Calculated properties

near-interfacial V_O in an amorphous La2O3/HfO2 bilayer, both layers amorphous, a-La2O3 side, 3.5 Å from interface 1, site with 4 La nearest neighbors | HSE06 (remark: one site in one model; includes a wider rearrangement of the stack; not converged with the cell's size; this method missed its lab check) | effective electron correlation energy, U_eff, of the defect in charge state 0 0.64 eV